Calculated properties

Q: What does GGA-PBEsol give for the band of the umbrella of CH3 bonded to Si (mixed with the rock of CH3 bonded to N; 2 modes per cell) at the reacting site after the step O-H* + SiMe2(NMe2)2 → O-SiMe2(NMe2)* + HNMe2 on (101) surface of α-cristobalite SiO₂ with 4.9 Q³ silanols/nm² (cell covering 1.6 square nanometres) (remark: such values missed their lab check in r2SCAN+rVV10; the product may have lower forms)?
A: The harmonic vibrational frequency (intensity-weighted average) is 1219 1/cm.

Q: What does r2SCAN+rVV10 give for the band of the antisymmetric Mo-O stretch of O bonded to Mo (one mode per cell) at the reacting site after the step Si-H* + MoO2Cl2 → Si-MoO2Cl* + HCl on Si(111), with one H on each top Si atom (1.2 nm² cell) (remark: the product may have lower forms)?
A: The harmonic vibrational wavenumber ν̃ is 975 1/cm and the harmonic frequency with H replaced by D is 975 1/cm.